Formula & Symmetry & Case & Theory & Remark & E_surf [J/m^2] \\
\hline
Nb3W2Mo2 & R-3m, #166 & (10-11) face, 3.8 Å thick & r2SCAN meta-GGA & - & 3.31 \\
Cu11Al & P-62m, #189 & (10-10) face, 7.6 Å thick & BEEF-vdW & doubtful: it includes the strain energy of another functional's geometry & 1.53 \\
LiBi3O4At2 & Amm2, #38 & (1 1 0) face, 5.9 Å thick & DFT (PBEsol) & doubtful: the cell isn't fully relaxed & 0.53 \\
Ag2Al & C2/m, #12 & (1 0 0) face, 19.8 Å thick & HSE06 hybrid DFT & doubtful: it includes the strain energy of another functional's geometry & 1.00 \\
Ti7Rh & Immm, #71 & (1 0 0) face, 7.7 Å thick & r2SCAN meta-GGA & - & 2.10 \\
Ti2NbGe2 & P4/mbm & (100) surface, 6.8 Å film & SevenNet-0 (machine-learned potential) & - & 2.05 \\
Sc3RuRh2Ga3 & P-62m & (10-10) surface, 12.6 Å film & r2SCAN+SOC & doubtful: it includes the strain energy of another functional's geometry & 1.75 \\
Pd2Cu2InSn & I4mm, #107 & (1 0 0) face, 7.5 Å thick & r2SCAN meta-GGA & - & 1.11 \\